β-Si3N4 (space group P63/m), platinum interstitial defect, net magnetization 0 μB (q = +2), 1 μB (q = +1) / DD-r2SCAN (remark: the spin is unsure) / (2+/+) CTL above the VBM 1.28 eV / (2+/+) CTL below the CBM 5.67 eV
gaseous InCl2(OtBu), name: (tert-butoxo)dichloroindium / ωB97M-V without VV10//ωB97X-D3(BJ) (remark: not checked against measurements) / static electronic polarizability (α_xx + α_yy + α_zz)/3 17.4 Å³
bond scission in Rh(CH2CHCH2)3* to give Rh(CH2CHCH2)2* and CH2CHCH2* on Rh(111) with a pre-existing NH adlayer of density 3.8 nm⁻², in-plane cell area 1.57 nm² / r2SCAN+rVV10//rev-vdW-DF2 (remark: the same calculation in rev-vdW-DF2 missed its lab check on clean surfaces' barriers; any barrier to entering the layer is left out; only an estimate, as no saddle converged; the slab's lower magnetic state isn't used) / energy of the activated complex relative to the reactant in the gas phase -0.87 eV
rearranged form of bare C54-TiSi2(001), after adsorbing 15.3 H per nm², removal of one surface atom as Ti(g), surface area of 1.57 nm² per cell / rev-vdW-DF2//r2SCAN+rVV10 (remark: not checked against measurements; a rebuilt layer, which a real surface needn't reach; an upper bound) / minimum removal energy over the sites sampled, any ligands coming from the surface 7.32 eV